Relaxed structures from a DFT study of CH4 adsorbed on bare tetragonal SrTiO3(001), SrO-ended

They can include metastable forms and reference structures, such as a clean host or a free molecule. Learned potentials proposed many of the starting structures, and made any amorphous part.

A slab (CH4O56Sr24Ti16), relaxed in r2SCAN+rVV10 with the first 40 atoms held:
101
Lattice="11.0046 0 0 0 11.0046 0 0 0 25" pbc="T T F"
O 5.495 0.001 5
O 10.998 0.001 5
O 2.754 2.752 5
O 8.257 2.752 5
O 5.495 5.503 5
O 10.998 5.503 5
O 2.754 8.255 5
O 8.257 8.255 5
Sr 2.751 0.003 5.193
Sr 8.253 0.003 5.193
Sr 5.499 2.754 5.193
Sr 11.001 2.754 5.193
Sr 2.751 5.505 5.193
Sr 8.253 5.505 5.193
Sr 5.499 8.256 5.193
Sr 11.001 8.256 5.193
Ti 5.501 0.002 6.918
Ti 11.003 0.002 6.918
Ti 2.749 2.753 6.918
Ti 8.252 2.753 6.918
Ti 5.501 5.505 6.918
Ti 11.003 5.505 6.918
Ti 2.749 8.256 6.918
Ti 8.252 8.256 6.918
O 4.061 1.313 6.957
O 9.564 1.313 6.957
O 1.31 1.441 6.95
O 6.812 1.441 6.95
O 4.188 4.064 6.958
O 9.69 4.064 6.958
O 1.437 4.192 6.951
O 6.939 4.192 6.951
O 4.061 6.816 6.957
O 9.564 6.816 6.957
O 1.31 6.943 6.95
O 6.812 6.943 6.95
O 4.188 9.567 6.958
O 9.69 9.567 6.958
O 1.437 9.694 6.951
O 6.939 9.694 6.951
O 0.001 0.003 8.915
Sr 2.749 0.001 8.918
O 5.505 0.003 8.917
Sr 8.252 0.002 8.917
O 8.249 2.749 8.915
O 2.747 2.752 8.918
Sr 5.5 2.753 8.917
Sr 11.003 2.753 8.917
O 0.003 5.506 8.917
Sr 2.749 5.504 8.919
O 5.501 5.507 8.918
Sr 8.251 5.504 8.918
O 2.748 8.251 8.918
Sr 5.499 8.255 8.918
O 8.248 8.253 8.916
Sr 11.003 8.255 8.918
Ti 5.5 0.001 10.915
Ti 11.003 0.002 10.914
O 1.431 1.32 10.882
O 6.933 1.319 10.882
O 4.182 1.433 10.879
O 9.684 1.433 10.878
Ti 2.749 2.752 10.916
Ti 8.251 2.753 10.914
O 1.317 4.071 10.881
O 6.82 4.069 10.874
O 4.07 4.184 10.882
O 9.571 4.184 10.876
Ti 5.501 5.503 10.918
Ti 11.002 5.504 10.916
O 1.43 6.824 10.887
O 6.933 6.822 10.88
O 4.181 6.935 10.893
O 9.684 6.935 10.879
Ti 2.748 8.256 10.918
Ti 8.251 8.255 10.915
O 1.315 9.574 10.875
O 6.819 9.573 10.88
O 4.069 9.686 10.875
O 9.57 9.687 10.877
Sr 2.749 0 12.641
Sr 8.253 0.001 12.639
Sr 5.502 2.752 12.64
Sr 11.001 2.752 12.64
Sr 2.741 5.495 12.645
Sr 8.251 5.502 12.641
Sr 5.503 8.259 12.641
Sr 11 8.258 12.64
O 2.749 2.752 12.834
O 8.254 2.753 12.832
O 5.521 5.493 12.836
O 11 5.499 12.834
O 2.743 8.278 12.836
O 8.252 8.257 12.834
O 5.499 11.002 12.834
O 11 11.003 12.833
H 4.308 5.788 15.061
H 3.043 7.05 15.073
C 3.432 6.17 15.594
H 2.662 5.398 15.656
H 3.718 6.448 16.606

A slab (CH4O56Sr24Ti16), relaxed in r2SCAN+rVV10 with the first 40 atoms held:
101
Lattice="11.0046 0 0 0 11.0046 0 0 0 25" pbc="T T F"
O 5.495 0.001 5
O 10.998 0.001 5
O 2.754 2.752 5
O 8.257 2.752 5
O 5.495 5.503 5
O 10.998 5.503 5
O 2.754 8.255 5
O 8.257 8.255 5
Sr 2.751 0.003 5.193
Sr 8.253 0.003 5.193
Sr 5.499 2.754 5.193
Sr 11.001 2.754 5.193
Sr 2.751 5.505 5.193
Sr 8.253 5.505 5.193
Sr 5.499 8.256 5.193
Sr 11.001 8.256 5.193
Ti 5.501 0.002 6.918
Ti 11.003 0.002 6.918
Ti 2.749 2.753 6.918
Ti 8.252 2.753 6.918
Ti 5.501 5.505 6.918
Ti 11.003 5.505 6.918
Ti 2.749 8.256 6.918
Ti 8.252 8.256 6.918
O 4.061 1.313 6.957
O 9.564 1.313 6.957
O 1.31 1.441 6.95
O 6.812 1.441 6.95
O 4.188 4.064 6.958
O 9.69 4.064 6.958
O 1.437 4.192 6.951
O 6.939 4.192 6.951
O 4.061 6.816 6.957
O 9.564 6.816 6.957
O 1.31 6.943 6.95
O 6.812 6.943 6.95
O 4.188 9.567 6.958
O 9.69 9.567 6.958
O 1.437 9.694 6.951
O 6.939 9.694 6.951
Sr 2.75 0.001 8.92
Sr 8.251 0.002 8.918
O 2.747 2.751 8.918
Sr 5.5 2.753 8.918
O 8.25 2.754 8.915
Sr 11.002 2.754 8.917
O -0.001 5.502 8.915
Sr 2.749 5.505 8.917
O 5.503 5.503 8.917
Sr 8.252 5.504 8.917
O 2.749 8.26 8.918
Sr 5.499 8.256 8.918
O 8.248 8.255 8.917
Sr 11.003 8.256 8.918
O 0.002 11.003 8.917
O 5.499 11.003 8.919
Ti 5.501 0.004 10.918
Ti 11.001 0.004 10.915
O 1.431 1.318 10.879
O 6.936 1.319 10.871
O 4.183 1.435 10.882
O 9.686 1.435 10.877
Ti 2.748 2.754 10.915
Ti 8.249 2.754 10.913
O 1.314 4.068 10.881
O 6.817 4.069 10.882
O 4.065 4.186 10.88
O 9.568 4.186 10.878
Ti 5.499 5.506 10.915
Ti 11.002 5.506 10.914
O 1.431 6.818 10.871
O 6.934 6.82 10.88
O 4.184 6.939 10.876
O 9.685 6.938 10.877
Ti 2.746 8.256 10.919
Ti 8.25 8.257 10.915
O 1.315 9.57 10.886
O 6.815 9.57 10.881
O 4.066 9.689 10.9
O 9.568 9.688 10.88
Sr 8.249 0.006 12.64
Sr 5.501 2.755 12.641
Sr 10.999 2.755 12.64
Sr 2.746 5.506 12.641
Sr 8.251 5.505 12.64
Sr 5.503 8.25 12.642
Sr 10.998 8.254 12.642
Sr 2.739 0.013 12.65
O 5.527 0.018 12.836
O 11.003 0.003 12.834
O 2.747 2.748 12.834
O 8.252 2.751 12.832
O 5.499 5.507 12.834
O 11.001 5.505 12.832
O 2.736 8.226 12.835
O 8.249 8.252 12.834
H 3.151 9.364 15.03
H 4.427 10.615 15.042
C 3.599 10.178 15.607
H 2.85 10.941 15.828
H 3.972 9.785 16.551

A slab (CH4O56Sr24Ti16), relaxed in r2SCAN+rVV10 with the first 40 atoms held:
101
Lattice="11.0046 0 0 0 11.0046 0 0 0 25" pbc="T T F"
O 5.495 0.001 5
O 10.998 0.001 5
O 2.754 2.752 5
O 8.257 2.752 5
O 5.495 5.503 5
O 10.998 5.503 5
O 2.754 8.255 5
O 8.257 8.255 5
Sr 2.751 0.003 5.193
Sr 8.253 0.003 5.193
Sr 5.499 2.754 5.193
Sr 11.001 2.754 5.193
Sr 2.751 5.505 5.193
Sr 8.253 5.505 5.193
Sr 5.499 8.256 5.193
Sr 11.001 8.256 5.193
Ti 5.501 0.002 6.918
Ti 11.003 0.002 6.918
Ti 2.749 2.753 6.918
Ti 8.252 2.753 6.918
Ti 5.501 5.505 6.918
Ti 11.003 5.505 6.918
Ti 2.749 8.256 6.918
Ti 8.252 8.256 6.918
O 4.061 1.313 6.957
O 9.564 1.313 6.957
O 1.31 1.441 6.95
O 6.812 1.441 6.95
O 4.188 4.064 6.958
O 9.69 4.064 6.958
O 1.437 4.192 6.951
O 6.939 4.192 6.951
O 4.061 6.816 6.957
O 9.564 6.816 6.957
O 1.31 6.943 6.95
O 6.812 6.943 6.95
O 4.188 9.567 6.958
O 9.69 9.567 6.958
O 1.437 9.694 6.951
O 6.939 9.694 6.951
O 0.006 -0.001 8.918
Sr 2.75 0.002 8.919
O 5.504 0 8.917
Sr 8.252 0.002 8.918
O 2.743 2.751 8.918
Sr 5.501 2.753 8.917
O 8.245 2.753 8.915
Sr 11.003 2.753 8.917
O 0.003 5.503 8.916
Sr 2.749 5.504 8.917
O 5.506 5.503 8.916
Sr 8.252 5.504 8.917
Sr -0.001 8.256 8.919
O 2.742 8.258 8.918
Sr 5.501 8.255 8.917
O 8.246 8.254 8.916
Ti 5.502 0.001 10.916
Ti 11.003 0.002 10.917
O 1.43 1.319 10.888
O 6.934 1.319 10.882
O 4.183 1.435 10.876
O 9.684 1.437 10.87
Ti 2.749 2.753 10.916
Ti 8.252 2.752 10.914
O 1.315 4.07 10.884
O 6.818 4.07 10.882
O 4.067 4.186 10.876
O 9.569 4.187 10.876
Ti -0.001 5.504 10.915
Ti 5.501 5.504 10.914
O 1.431 6.822 10.881
O 6.935 6.821 10.882
O 4.184 6.936 10.87
O 9.686 6.938 10.876
Ti 2.75 8.254 10.918
Ti 8.252 8.255 10.915
O 1.316 9.573 10.898
O 6.818 9.572 10.883
O 4.067 9.687 10.882
O 9.569 9.688 10.874
Sr 2.76 0.009 12.646
Sr 8.255 0.002 12.641
Sr 5.5 2.753 12.64
Sr 10.999 2.753 12.64
Sr 2.752 5.504 12.641
Sr 8.253 5.503 12.64
Sr 5.5 8.252 12.64
Sr 10.998 8.25 12.642
O 5.497 0.004 12.834
O 10.974 0.011 12.836
O 2.756 2.753 12.834
O 8.257 2.752 12.832
O 5.496 5.505 12.833
O 10.997 5.506 12.834
O 2.762 8.232 12.836
O 8.258 8.254 12.834
H 2.451 9.462 15.075
H 1.183 10.718 15.056
C 2.058 10.342 15.592
H 2.825 0.112 15.653
H 1.771 10.067 16.605

A slab (CH4O56Sr24Ti16), relaxed in r2SCAN+rVV10 with the first 40 atoms held:
101
Lattice="11.0046 0 0 0 11.0046 0 0 0 25" pbc="T T F"
O 5.495 0.001 5
O 10.998 0.001 5
O 2.754 2.752 5
O 8.257 2.752 5
O 5.495 5.503 5
O 10.998 5.503 5
O 2.754 8.255 5
O 8.257 8.255 5
Sr 2.751 0.003 5.193
Sr 8.253 0.003 5.193
Sr 5.499 2.754 5.193
Sr 11.001 2.754 5.193
Sr 2.751 5.505 5.193
Sr 8.253 5.505 5.193
Sr 5.499 8.256 5.193
Sr 11.001 8.256 5.193
Ti 5.501 0.002 6.918
Ti 11.003 0.002 6.918
Ti 2.749 2.753 6.918
Ti 8.252 2.753 6.918
Ti 5.501 5.505 6.918
Ti 11.003 5.505 6.918
Ti 2.749 8.256 6.918
Ti 8.252 8.256 6.918
O 4.061 1.313 6.957
O 9.564 1.313 6.957
O 1.31 1.441 6.95
O 6.812 1.441 6.95
O 4.188 4.064 6.958
O 9.69 4.064 6.958
O 1.437 4.192 6.951
O 6.939 4.192 6.951
O 4.061 6.816 6.957
O 9.564 6.816 6.957
O 1.31 6.943 6.95
O 6.812 6.943 6.95
O 4.188 9.567 6.958
O 9.69 9.567 6.958
O 1.437 9.694 6.951
O 6.939 9.694 6.951
O 0.003 0.004 8.917
Sr 2.749 0.001 8.919
O 5.501 0.005 8.918
Sr 8.252 0.001 8.918
O 2.747 2.748 8.919
Sr 5.5 2.752 8.918
O 8.248 2.751 8.916
Sr 11.003 2.752 8.917
O 0 5.506 8.915
Sr 2.749 5.503 8.917
O 5.504 5.506 8.916
Sr 8.252 5.503 8.917
O 2.746 8.255 8.918
Sr 5.5 8.254 8.917
O 8.249 8.252 8.915
Sr 11.003 8.255 8.918
Ti 5.502 -0.001 10.917
Ti 11.002 0.001 10.917
O 1.431 1.32 10.888
O 6.934 1.319 10.88
O 4.182 1.434 10.894
O 9.685 1.435 10.879
Ti 2.748 2.752 10.918
Ti 8.251 2.751 10.915
O 1.314 4.071 10.875
O 6.817 4.069 10.88
O 4.067 4.186 10.875
O 9.568 4.186 10.876
Ti 5.5 5.503 10.915
Ti 11.003 5.503 10.914
O 1.432 6.821 10.881
O 6.934 6.82 10.882
O 4.183 6.937 10.879
O 9.685 6.938 10.878
Ti 2.749 8.253 10.916
Ti 8.251 8.254 10.914
O 1.315 9.572 10.881
O 6.819 9.57 10.874
O 4.068 9.688 10.882
O 9.569 9.688 10.876
Sr 5.504 2.756 12.642
Sr 11.001 2.754 12.64
Sr 2.749 5.501 12.641
Sr 8.253 5.502 12.64
Sr 5.503 8.253 12.64
Sr 11.001 8.253 12.641
Sr 2.742 10.996 12.646
Sr 8.251 11.003 12.641
O 2.743 2.777 12.836
O 8.251 2.755 12.834
O 5.499 5.5 12.834
O 11 5.502 12.833
O 2.749 8.255 12.834
O 8.253 8.256 12.832
O 5.522 10.996 12.836
O 10.999 11.002 12.834
H 4.341 0.307 15.041
H 3.074 1.565 15.065
C 3.475 0.692 15.587
H 2.708 10.923 15.67
H 3.778 0.98 16.591
